First-principles data

trigonal SrLa₂Mn₃O₉ [No. 165] by r2SCAN+U → number of electrons in occupied 5d states per La atom 1.1, mean energy of the filled lanthanum 5d states measured from the Fermi level -4.15 eV, number of electrons in occupied 4f states per La atom 0.2, mean energy of the filled lanthanum 4f states measured from the Fermi level -3.25 eV, number of electrons in occupied 3d states per Mn atom 4.9, mean energy of the filled manganese 3d states measured from the Fermi level -4.52 eV
orthorhombic BaIr₄Ge₆ [No. 42], 193Ir Mössbauer spectrum by r²SCAN → site-averaged isomer shift δIS (rel. to Ir metal) -0.38 mm/s
SrScCmO4 [Cmc21] by r²SCAN → E(VB) − E(VB−1) in the spin channel of the valence-band maximum 0.00 eV
LuAM (Lu₄Al₂O₉) by r2SCAN shifted to the HSE06 gap → refractive index n for 589 nm light polarised at 7° to the c axis 1.85, refractive index for 589 nm light polarised parallel to the b-axis 1.86, index of refraction at 589 nm approximately perpendicular to the bc-plane 1.87
cubic SrLa₃Mn₄O₁₂ [No. 229] by r2SCAN+U → real part of the relative permittivity at 633 nm 0.46, Im(ε) at 633 nm 3.5
monoclinic Mg₃Hf₂NbN₆ [No. 12] by r²SCAN → ρ × λ (worst axis) 48.8 ×10⁻¹⁶ Ω m²
CsPbPSe4 [Pnma] by r2SCAN+rVV10 → first-order pressure coefficient of the electronic gap -81.1 meV/GPa, calculated volumetric deformation potential of the energy gap 1.49 eV, calculated V(∂Eg^dir/∂V) 1.98 eV, B 18.4 GPa
CsNb2PS10 [Pc] by r2SCAN+rVV10 → mean atoms-in-molecules (AIM) charge on Cs 0.85 e, mean atoms-in-molecules (AIM) charge on Nb 1.72 e, mean atoms-in-molecules (AIM) charge on P 1.70 e, mean atoms-in-molecules (AIM) charge on S -0.60 e
triclinic Ba₂CuMgMn₂F₁₄ [No. 2] by r2SCAN+U → magnetization M 0.35 Bohr magnetons per atom
Hf6Si2P [P-62m] by r²SCAN → mean imaginary part of the interband dielectric function from 800 to 2500 nm 35
trigonal MoMnInC [No. 164] by r²SCAN → ε″ (interband, 0.5 eV) 26, ε″ (interband, 0.75 eV) 19, ε″ (interband, 1 eV) 24, ε″ (interband, 1.25 eV) 24, ε″ (interband, 1.5 eV) 31, ε″ (interband, 2 eV) 23
monoclinic MgAl(HPO₄)(PO₄)·2H₂O [No. 4] by r²SCAN → C46 -1.8 GPa
Yb2AsI [R-3m] by r2SCAN+rVV10 → closest Yb–As contact distance 2.86 Å, closest Yb–I contact distance 3.25 Å
SrCa2VF8 [P2/m] by r2SCAN+U → effective DOS Nv (T = 300 K) 5.4e+20 cm⁻³, E(VB) − E(VB−1) in the spin channel of the valence-band maximum 0.50 eV
orthorhombic ScAu₂Al₄ [No. 62] by r²SCAN → formation enthalpy -0.57 eV atom⁻¹
tetragonal SrCrRuP₂ [No. 119] by r²SCAN → closest Cr–P contact distance 2.34 Å, closest Ru–P contact distance 2.34 Å, closest Sr–P contact distance 3.29 Å